## low-density amorphous InGaZnO₄ (4.75 g/cm³), O atom (bonded to 1 In, 1 Ga and 2 Zn; 3.30 Å from the defect) at an O vacancy (charge +2; the missing O was bonded to 1 In and 2 Ga; nearest metals In at 2.5 Å, Ga at 2.6 Å, Ga at 2.8 Å, Zn at 3.3 Å and Zn at 3.3 Å)
r²SCAN results
remark: such values missed their lab check; a learned potential made the glass; the sign means little, as η is near 1
¹⁷O quadrupolar coupling constant C_Q: -2.42 MHz
asymmetry parameter of the nuclear quadrupole interaction: 0.92